The (0001) surface of W3Se4S2 (P-6m2) (ending in Se over W, Se and S, from the bulk band edges) was studied in r2SCAN+rVV10, where its IP equals 5.2 eV.

Within DFT (r2SCAN), the (110) surface of ZrF4 (P21/c) (ending in half a plane of F over F, half a plane of F and F, from the bulk band edges) is found to have an IP of 11.2 eV.

Within hybrid DFT (HSE06), the (111) surface of half-Heusler TbNiSb (F-43m) (ending in Tb over Ni, from the bulk band edges) (remark: 4f levels left out) is found to have an IP of 3.2 eV.

The (101) surface of C6H15NO8 (P21) (ending in H over 2 H (out of C2H3O5), CH, CH (out of CH2), N, H (out of 3 H), HO, H, O, 2 H (out of 3 H), 2 H, H (out of CH2), O, C2HO5 (out of C2H3O5) and C4H2, from the bulk band edges) was studied in r2SCAN+rVV10, where its IP equals 5.2 eV.

The (100) facet of Cs₃U₂O₆(PO₄) (C2/c, #15) (O termination above Cs, from the bulk band edges) was studied in hybrid DFT (HSE06), where its IP equals 6.2 eV.

the (110) ordered CdTe₀.₂₅Se₀.₂₅S₀.₅ surface (I-42m, #121) (Cd termination above 2 S, from the bulk band edges) was studied in hybrid DFT (HSE06), where its IP equals 6.1 eV.

the (11-1) BaCoN₃ surface (C2/m, #12) (N termination above N and N, from the bulk band edges) was studied in hybrid DFT (HSE06), where its IP equals 3.6 eV.

Within DFT (r2SCAN), the (111) Ba₂LaTaO₆ surface (P2₁/c, #14) (2 O termination above 2 O and O, from the bulk band edges) is found to have an IP of 5.6 eV.

Within hybrid DFT (HSE06), the (10-11) huntite-type TbFe₃(BO₃)₄ surface (2 O termination above Fe, from the bulk band edges) (remark: 4f levels left out) is found to have an IP of 8.3 eV.

the (11-1) AgOF surface (P-1, #2) (AgOF termination above AgOF, from the bulk band edges) was studied in hybrid DFT (HSE06), where its IP equals 6.2 eV.

the (001) Sr(AsF₆)F surface (P-1, #2) (F termination above F, from the bulk band edges) was studied in DFT (r2SCAN), where its IP equals 9.7 eV.

the (010) Y₃CoO₆ surface (Cmc2₁, #36) (2 O termination above O and 3 Y, from the bulk band edges) was studied in r2SCAN+U, where its IP equals 6.4 eV.